DFT results

Within r2SCAN, Gd$_{3}$PSe$_{3}$ (Pm$\bar{3}$m) is found to have a largest atom-resolved magnetic moment of 7.00 Bohr magnetons, a spontaneous magnetization of 0.00 T and a lowest energy among non-FM spin configurations, referenced to FM of -4 meV per magnetic atom.

Within r2SCAN, Sc$_{3}$InO$_{6}$ (R3) (temperature: 900, carriers: electrons, doping: 19) is found to have a second-best-axis μ$_{n}$ at 900 K computed with AMSET of 3 cm²/(V s), a relative contribution of polar optical phonons to electron scattering in the pure crystal at 900 K of 98 %, a Fröhlich scattering rate for electrons in the pristine material at 900 K of 488.3 per ps, an electron drift mobility μ computed using AMSET at a carrier density of 10¹⁹ cm⁻³ and 900 K of 3 cm²/(V s), an electron conductivity σ$_{n}$ at 900 K (10¹⁹ electrons/cm³, AMSET) of 4 S/cm and an AMSET-calculated best-axis power factor (PF) at 900 K, maximized over electron concentration of 3.2 μW/(cm K²).

Within r²SCAN+rVV10, Cd$_{11}$Ge$_{2}$Te$_{11}$ (Pmm2) is found to have a magnetic moment of 0.00 Bohr magnetons per atom.

Within r2SCAN, Hf2B2C (R-3m) is found to have a r2SCAN resistivity of a square wire of width 8 nm at 300 K of 31.1 μΩ·cm.

Within HSE06, with r²SCAN's spin-orbit correction, ordered BeSe$_{0.5}$S$_{0.5}$ (Pmn2$_{1}$) (wavelength: 248, thickness: 2000, diameter: 50, bias: 3, gap: HSE06, bands: semilocal) is found to have a computed photodiode E$_{g}$ of 3.42 eV.

Within r2SCAN, MgZn$_{4}$Be$_{3}$Te$_{8}$ (P1) is found to have an enthalpy of formation of -0.57 eV per atom.

Within r2SCAN, LiAlSi$_{7}$As$_{2}$ (C2/m) is found to have a magnetic moment of 0.00 Bohr magnetons per atom.

LiMnSe$_{2}$ (P$\bar{3}$m1) was studied in r2SCAN, where its shear elastic modulus equals 12 GPa and its tensile modulus equals 34 GPa.